[GGA-PBE] tetragonal Ru2NdSi2 [I4/mmm]: ρ = 7.66 g cm⁻³, energy relative to competing phases = -149 meV/atom, DOS(EF) = 0.47 per eV per atom
[r²SCAN] orthorhombic GaRbH2 [Pnma]: ρ = 3.29 g cm⁻³, energy relative to competing phases = -41 meV/atom, cohesive energy (E_coh) = 2.37 eV atom⁻¹
[r2SCAN+U+rVV10] FeHfCl6 [P-31c]: ρ = 3.74 g cm⁻³, energy relative to competing phases = -13 meV/atom
[r²SCAN] CsLuZnTe3 [Cmcm]: ρ = 5.82 g cm⁻³, energy relative to competing phases = -27 meV/atom, cohesive energy (E_coh) = 3.48 eV atom⁻¹